Computed values

| Crystal | Symmetry | Case | Functional | Remark | Result |
|---|---|---|---|---|---|
| monoclinic Ca2Cd3Cu2 | C2/m | -1.6% biaxial strain in the (001) plane | r2SCAN | - | longest distance from Cd to its first shell of neighbours 3.374 Å; strain normal to the (001) plane 1.590 % |
| monoclinic Ge2TeSe6 | C2/m | - | r2SCAN+rVV10 | - | density 5.593 g/cm³; mean distance to the nearest neighbour 2.591 Å; lattice constant a 16.21 Å; lattice constant b 3.704 Å; lattice constant c 7.624 Å; β of the conventional cell 104.4 ° |
| orthorhombic Mg2La3Sn | Cmmm | - | PBEsol | - | formation energy -0.4 eV per atom |
| CdSbO2F | P21/m | +2% uniaxial strain along [010] | MS-B86bl | - | calculated smallest direct gap 2.365 eV |
| C28H10F8Te4 | P21/c | - | rVV10 | - | calculated smallest direct gap 1.280 eV |
| trigonal HfV2SiC4 | P3m1 | - | HSE06 | - | calculated band gap 0.0 eV |
| monoclinic Ir8Ni3 | C2/m | +0.75% uniaxial strain along [001] | PBEsol | - | calculated band gap 0.0 eV |
| orthorhombic Ir3Fe3Pt | Cmcm | - | MACE-MPA-0 (machine-learned potential) | - | bulk modulus 224 GPa |
| rhombohedral LiLuTe2 | R-3m | - | PBEsol | - | bulk modulus 37 GPa |
| Ti3NbRu3Co | P4mm | - | r2SCAN | - | bulk modulus 217 GPa |
| Zr2V2B3 | C2/m | - | r2SCAN | - | mean distance from the B site to its first shell of neighbours 2.255 Å |
| trigonal MgHg5Te6 | P3m1 | +1.5% uniaxial strain along [11-20], other dimensions held | M06-SX | - | calculated smallest direct gap 0.344 eV |
| monoclinic GaB4AsSb4 | Cm | -2.4% biaxial strain in the (001) plane | PBEsol | - | density of states within about 0.2 eV of the Fermi level 0.102 states/eV per atom; energy relative to the unstrained cell 12.59 meV/atom; mean in-plane stress, positive in tension -4.153 GPa |
| tetragonal NbBAsO | P4/nmm | - | HSE06 | doubtful: it includes the strain energy of another functional's geometry | formation energy -0.2 eV per atom |
| rhombohedral CrP2Se6 | R3 | +3% biaxial strain in the (0001) plane | r2SCAN+rVV10 | - | lattice constant a 6.342 Å; lattice constant c 19.71 Å; density 4.265 g/cm³; mean distance to the nearest neighbour 2.243 Å; shortest distance from P to its first shell of neighbours 2.181 Å; longest distance from P to its first shell of neighbours 2.215 Å |
| monoclinic C2H9N11O8 | C2/c | - | vdW-DF3-opt2 | - | electron effective mass 5.48 electron masses |